Simulation summary

Ga₂Ni₉Ge [P3̄m1]
functional: DFT (r2SCAN)
volumetric mass density: 9.259 g cm⁻³
average nearest-neighbor distance: 2.494 angstrom
unit-cell parameter a: 5.003 angstrom
unit-cell parameter c: 6.125 angstrom
Ge–neighbour distance averaged over the 12 closest atoms: 2.499 angstrom
Ga–neighbour distance averaged over the 12 closest atoms: 2.502 angstrom